Q: What does r²SCAN give for Au$_{2}$Sb [C2/m, No. 12]?
A: The theoretical band gap is 0.0 eV.

Q: What does r2SCAN+rVV10 give for Y6MnSb2 [P-62m]?
A: The C$_{11}$ is 115 GPa, the C$_{12}$ is 38.5 GPa, the C$_{13}$ is 38.9 GPa, the C$_{33}$ is 83.1 GPa and the C$_{44}$ is 46.6 GPa.

Q: What does r²SCAN give for Nb2CrCo3 [R-3m]?
A: The formation enthalpy is 0.0 eV/atom.

Q: What does r²SCAN give for Ac$_{2}$MnSbS$_{6}$ [P2$_{1}$/c, No. 14]?
A: The density of states at the Fermi level with spin-orbit coupling is 0.12 per eV per atom.

Q: What does r²SCAN give for Mg$_{2}$Ag$_{5}$Ga [Pbam, No. 55]?
A: The g(E$_{F}$) is 0.27 per eV per atom.

Task: estimate the r²SCAN result for CaIrAl$_{4}$ [Pmma, No. 51].
Answer: g(E$_{F}$) 0.24 per eV per atom

Q: What does r²SCAN give for ScTiB3 [Cmcm]?
A: The reflectance (λ = 450 nm) is 45 %, the reflectance (λ = 550 nm) is 45 %, the reflectance (λ = 633 nm) is 44 % and the reflectance (λ = 650 nm) is 44 %.

Task: estimate the r2SCAN+rVV10 result for InPuSnBr$_{6}$ [P$\bar{3}$1c, No. 163].
Answer: E above hull 53 meV per atom, E$_{coh}$ 3.33 eV/atom, volumetric mass density 4.79 g/cm3 and SOC-corrected formation energy -1.239 eV/atom

Task: estimate the r²SCAN result for CuAu$_{3}$Zn$_{8}$ [Fmmm, No. 69].
Answer: number of electrons in occupied 3d states per Cu atom 9.8, occupied Cu 3d band center relative to the Fermi level -3.19 eV, number of electrons in occupied 5d states per Au atom 9.8, occupied Au 5d band center relative to the Fermi level -5.03 eV, number of electrons in occupied 3d states per Zn atom 10 and occupied Zn 3d band center relative to the Fermi level -7.53 eV

Q: What does r²SCAN give for Pd6ZnBi [P4/mmm]?
A: The ρλ along the worst axis is 15.6 ×10⁻¹⁶ Ω m².

Q: What does r²SCAN give for Sc$_{2}$Zr$_{3}$NbN$_{6}$ [C2/m, No. 12]?
A: The shear modulus μ is 167 GPa, the E-modulus is 411 GPa, the Poisson ratio (ν) is 0.23, the volumetric mass density is 6.48 g/cm3, the bulk modulus is 254 GPa and the universal elastic anisotropy (A$_{U}$) is 0.16.

Task: estimate the r2SCAN+rVV10 result for RbSnP [P6$_{3}$mc, No. 186].
Answer: V/N 31 Å^3/atom

Q: What does GW (G₀W₀@r2SCAN) give for Zn$_{2}$Sn$_{2}$SbP$_{3}$ [C2, No. 5]?
A: The theoretical smallest direct band-gap energy E$_{g}$,dir is 1.07 eV, the spectral weight of the quasiparticle peak at the VBM is 0.76, the quasiparticle renormalization factor Z at the CBM is 0.77, the theoretical band-gap energy (incl. SOC) is 1.02 eV and the theoretical min. direct gap (incl. SOC) is 1.02 eV.

Q: What does r²SCAN give for Ag$_{6}$TeS$_{2}$ [C2/c, No. 15]?
A: The avg. Bader vol. (Ag) is 20.2 Å3, the avg. Bader vol. (Te) is 29.9 Å3 and the avg. Bader vol. (S) is 22.7 Å3.

Task: estimate the r2SCAN+rVV10 result for Pb$_{2}$SnS$_{3}$ [Imm2, No. 44].
Answer: V/N 26 Å^3/atom

Q: What does r²SCAN give for Ac$_{2}$MgMnS$_{6}$ [P2$_{1}$/c, No. 14]?
A: The manganese site moment is 3.08 μ_B.